DFT results

Cl_O-doped MgZnO2 (Pmc2_1, 1.56% of O sites, 6.6×10^20 cm^-3) (ordered alloy, periodic array of neutral dopants, site beside 2 Mg and 2 Zn, at the undoped r2SCAN lattice, site symmetry m) was studied in r²SCAN (remark: not checked against measurements; another form is close in energy, and other methods may prefer it), where its lattice strain along a if the cell were freed equals 0.402 %, its lattice strain along b if the cell were freed equals 0.471 %, its lattice strain along c if the cell were freed equals 0.289 %, its linear lattice strain per dopant density equals 5.85 Å³ and its calculated change in the band gap from the dopants' lattice strain alone equals -0.036 eV.